Calculated properties

| formula | space group | system | method | result |
|---|---|---|---|---|
| C7H9NO2S | P1 | at 2 GPa | GW (G0W0@PBE) | theoretical minimum direct energy gap 6.198 eV |
| La2 O7 Pt2 | Fd-3m, No. 227 | - | mTASK | theoretical minimum direct energy gap 1.833 eV |
| C4H8N10O8 | P-1, No. 2 | - | HSE06+D3(BJ) | theoretical minimum direct energy gap 3.789 eV |
| C2H6Mg | P2_1/c, No. 14 | - | HSE06+D3(BJ) | theoretical minimum direct energy gap 3.577 eV; reciprocal of the direction-averaged inverse hole effective mass 3.175 m_e |
| Be1 Cu2 Ge1 S4 | I-4, No. 82 | -1% biaxial strain in the (001) plane | GW (G0W0@r2SCAN) | theoretical minimum direct energy gap 2.169 eV; median energy of optical excitations 6.348 eV |
| Cu1 Ge1 Li1 Mg1 S1 Te3 | P1, No. 1 | - | HSE | theoretical minimum direct energy gap 1.550 eV; median energy of optical excitations 5.366 eV |
| Cu2 Mg1 Si1 Te4 | I-42m, No. 121 | - | PBE0 | theoretical minimum direct energy gap 2.273 eV |
| C6H14P4O4Te2 | P-1 | -2.4% biaxial strain in the (001) plane | DD-r2SCANH | theoretical minimum direct energy gap 1.592 eV |